First-principles data

## MoSi2 (molybdenum disilicide) (space group No. 139), randomly distributed substitutional B on Si sites, 9% of Si sites, equivalent to 5.8 per 100 total lattice sites, no thermal vibrations, isotropic average
PBEsol + Kubo-Greenwood results
remark: not checked against measurements; over 15% unsure, as the sampled cells differ; the extrapolation to zero broadening is over 20% unsure; the host has few or slow carriers, so it may be off severalfold
residual electrical resistivity: 41.5 uOhm cm
concentration-normalised residual resistivity of the defects: 7.1 μΩ cm per % of sites

## Al-rich antiphase boundary on (1 0 0) with displacement vector 1/2[1 -1 0] in L12 Al3Sc
r2SCAN results
excess volume per area (against the perfect crystal with as many atoms): 0.05 Å
min. Al-Al interatomic distance, d_min: 2.82 Å
minimum Al-Sc internuclear distance: 2.88 Å
min. Sc-Sc interatomic distance, d_min: 4.09 Å

## gas-phase dissociation AlCl2(SMe) → AlCl2 + SMe
r²SCAN-D4//ωB97X-D3(BJ) results
remark: not checked against measurements
energy required to break the bond at T = 0 K: 3.61 eV

## a-HfO2 slab with 6.7 surface OH per nm², reaction [C6H6N]* + MoCl5 → Cl* + [C6H6N]MoCl4 at a full inhibitor layer of aniline (bound by aniline + OH* → C6H6N* + H2O; 4.2 per nm²), less one molecule per cell,, in-plane cell area 1.19 nm²
r²SCAN+rVV10 results
remark: not checked against measurements; one patch of a glass that a learned potential made
saddle-point energy relative to the isolated reactants: -0.89 eV
surface reaction barrier starting from the adsorbed state: 0.97 eV
reaction energy to the fully separated products, referenced to the separated reactants: -0.86 eV